the splitting of surface-bound PH into adsorbed hydrogen and phosphorus atoms on Si-terminated Mo₅Si₃(110) was studied in harmonic transition-state theory on rev-vdW-DF2 (remark: this method missed its lab check on barriers; the barrier may be too low, as DFT didn't follow the whole path), where its 200 °C forward rate constant, log10(k/s⁻¹) equals 11.9, its 300 °C forward rate constant, log10(k/s⁻¹) equals 12.1, its 400 °C forward rate constant, log10(k/s⁻¹) equals 12.2 and its base-10 logarithm of the per-site reverse rate constant in s⁻¹ at 300 °C and unit coverages equals 6.2.

The etch reaction SnF4(s) + HBr(g) → SnF3Br(g) + HF(g) of periodic bulk crystal of SnF₄ (I4/mmm) was studied in rev-vdW-DF2//r2SCAN+rVV10 (remark: only r2SCAN+rVV10 has a lab check's verdict), where its overall reaction energy per removed atom equals 0.85 eV.

a regular Si-Si bond with added H and F near the interface of SiO2 on Si(001) (model 3) (1.6 Å into the Si from interface 1) was studied in HSE06 (remark: one site in one model; its depth differs with its charge), where its integrated spin density in charge state 0 equals 0.00 Bohr magnetons.

Within ωB97X-D3(BJ), the gas-phase proton-transfer reaction Ta(CH₃)₃ClI + HI → Ta(CH₃)₃I₂ + HCl is found to have a ΔS_rxn at 298 K and 1 bar of -12.0 J/(mol K) and a zero-point energy correction to the reaction enthalpy of 2.1 kJ/mol.

ClF₃ adsorbed on amorphous HfO₂ (F: 6.7 nm⁻²) (coverage 0.84 × 10¹⁴ cm⁻², molecular state) was studied in rev-vdW-DF2//r2SCAN+rVV10 (remark: not checked against measurements; partly dissociated, with a bond stretched by over 18%; one small patch, and a learned potential made the glass; the surface is metastable, as it has a lower form; at best metastable, as a reacted form is lower in r2SCAN+rVV10), where its adsorption energy E_ads (negative = exothermic) equals -1.03 eV.

Ge–Ge bond breaking in GeH(OH)₂–GeH₃ by hydrolysis under acid (H₃O⁺) in aqueous medium, a molecular model of germanium (3 additional explicit water molecules, 1 M etchant, direct pathway without adduct formation) was studied in ωB97M-V/SMD//B3LYP-D4 (remark: this method missed its lab check; probably too high, as the hydronium must stay beside the bond), where its G_rel of the reactant complex (RC) at 25 °C, with the infinitely separated reactants set to zero equals 26.2 kJ/mol, its relative Gibbs free energy of transition state 1 at 25 °C (Ge–O bond making, Ge–Ge bond breaking and H transfer, separated reactants = 0) equals 193.4 kJ/mol, its Gibbs free energy of the intermediate (bond cleaved, new group on the central atom) relative to the separated reactants at 25 °C equals 176.8 kJ/mol and its ΔG of the product complex vs. separated reactants (25 °C) equals 24.2 kJ/mol.

A Hf atom (bonded to 6 O at 2.04 to 2.17 Å; 2.1 Å from the defect's centre; 1.6 Å into the monoclinic HfO2 from the interface) at an O vacancy (charge +2; 3.4 Å into the monoclinic HfO2 from the interface) in a stack of HfO₂ (monoclinic, (001) orientation) on SiO₂ (amorphous) was studied in HSE06 (remark: one small model of the interface; atoms move off their sites; the defect has rebonded away from its first site), where its q_IAO(Hf) in the ground state equals 1.58 e.

the reaction Ni(dmap)2* → Ni(dmap)* + dmap* on Ni/Si-terminated NiSi(111) precovered with 3.9 CH3 per nm² (1.54 nm² cell, dmap: 1-dimethylamino-2-propoxide) was studied in optB88-vdW//rev-vdW-DF2 (remark: the same calculation in rev-vdW-DF2 missed its lab check on clean surfaces' barriers; the barrier may be far too high, as the path may not begin at the reactant's lowest pose; the saddle has no imaginary mode on a rigid slab; the layer rearranges into a higher form than its reference, and a lower one may exist; DFT didn't follow the whole path), where its transition-state energy relative to the gas-phase reactant equals -0.84 eV.